| crystal | system | functional | remark | result |
|---|---|---|---|---|
| a-SiO$_{2}$ (4.1 OH/nm²) | (cyclopentadienyl)tris(dimethylamido)hafnium adsorbed on a full inhibitor layer of butyltrihydroxysilane (bound by Si(nBu)(OH)3 + H* → SiC4H11O2* + H2O; 2.8 per nm²), supercell area 1.45 nm², p$_{gas}$ = 10 Pa | transition-state theory on r2SCAN+rVV10 | not checked against measurements; one patch of a glass that a learned potential made; the slab has a lower form; with estimated vibrations | common logarithm of the fraction of sites occupied by the intact molecule at equilibrium at 250 °C, disregarding reactions -6.5 |
| W/W via interface, bcc (110) on both sides, with 3.5 S atoms/nm² at the interface | listed in order from bottom to top, close-packed rows aligned in plane | r2SCAN + Landauer transport | this method missed its lab check on sharp joins of pure metals; an idealized interface | RA 0.602 fΩ m²; R̄ 32.5 %; area-normalised Landauer conductance, G/A 0.5403 ×10¹⁵ S/m² |
| Si(100)-2×1:H, with a single H on every dimer atom | (1-ethyl-1,4-cyclohexadiene)(ethylbenzene)ruthenium adsorbed, supercell area 1.18 nm², p$_{gas}$ = 10 Pa | transition-state theory on r2SCAN+rVV10 | not checked against measurements | common logarithm of the fraction of sites occupied by the intact molecule at equilibrium at 250 °C, disregarding reactions -9.1 |
| bare W(110) vs. a-SiO$_{2}$ (4.1 OH/nm²) | initial uptake of HfCl4 after the inhibitor benzotriazole (100 Pa; a layer with a one-molecule gap in each cell wherever it stays), under 10 Pa of precursor | transition-state theory on rev-vdW-DF2//r2SCAN+rVV10 (no better than guessing on published processes) | this method missed its lab check on sticking probabilities; first steps on ideal surfaces, not a film's selectivity; one patch of a glass that a learned potential made; the limits are for a further step that takes 1 s or no time; the slab has a lower form; this approach missed its lab check on selectivity; uptake on SiO2 may be too low; uptake on W(110) may be too high | lower bound on the base-10 logarithm of the uptake rate on W(110) relative to SiO$_{2}$ at 150 °C 0.0; maximum log10 ratio of uptake rates, W(110) over SiO$_{2}$, at 150 °C (upper bound) 3.7 |